formula & symmetry & case & experiment & theory & result \\
\hline
AgAlS2 & Pna2_1 & - & AgAlS2 (chalcopyrite, I-42d): band gap 3.13 eV & hybrid DFT (HSE06) & calculated minimum direct energy gap 3.34 eV \\
BaIO6Rb3 & R-3c & - & - & DFT (r2SCAN) & B0 33 GPa \\
Ca2Ir2Mg & Immm & - & - & DFT (r2SCAN) & ρ_calc 7.57 g/cm3; E_hull (compound itself excluded from the hull) 15 meV per atom; E_coh 4.45 eV per atom; density of states at the Fermi energy 0.51 per eV per atom \\
AsNb6S7 & P-6 & helium interstitial (He_i) & - & DFT (r2SCAN) & binding energy of a single interstitial He atom -0.02 eV; relaxation volume Ω_rel of an interstitial helium atom 0.4 Å3; M_tot(host cell + one He atom) − M_tot(host cell) 0.00 μB \\